Calculated properties

* a-InGaZnO (In:Ga:Zn = 1:3:2), O atom (bonded to 2 Ga and 1 Zn; 3.35 Å from the defect) at interstitial H (charge -1; as a hydroxyl; nearest metals Ga at 2.4 Å, Zn at 2.5 Å, Zn at 2.5 Å, Zn at 2.7 Å and Ga at 2.7 Å): LAK on r2SCAN geometries (remark: such values missed their lab check; a learned potential made the glass; metals trap two of the electrons, and in HSE06 such forms are almost never as stable as charge +1; includes a lasting rearrangement of the glass) ¹⁷O quadrupolar coupling constant C_Q 4.92 MHz